Crystal, Symmetry, System, Functional, Result
AlAs, "F-43m, no. 216", "PKA on the As sublattice, bonded to 4 Al, 144-atom cell at 0 K, kicked along [-0.2 -1 -0.57], 29° from pointing at a bonded neighbour, on a line that passes 1.2 Å from the Al atom 2.1 Å ahead, one trajectory after a recoil of 29.7 eV", r2SCAN molecular dynamics, "final number of aluminum vacancies (V_Al) 1; final number of arsenic vacancies (V_As) 1; total number of atoms left in interstitial, off-lattice or antisite positions 4; number of same-species replacements 0.00; final PKA distance d_final from its starting site 6.1 Å"
AlF3, -, "PKA on the Al sublattice, α-AlF3 structure, bonded to 6 F, 176-atom cell at 0 K, kicked along [-0.28 1 -0.72 -0.28], 24° from pointing at a bonded neighbour, on a line that passes 0.8 Å from the F atom 1.6 Å ahead, one trajectory after a recoil of 74 eV", r2SCAN molecular dynamics, "final number of aluminum vacancies (V_Al) 1; final number of fluorine vacancies (V_F) 1; total number of atoms left in interstitial, off-lattice or antisite positions 6; number of same-species replacements 3; final PKA distance d_final from its starting site 3.6 Å"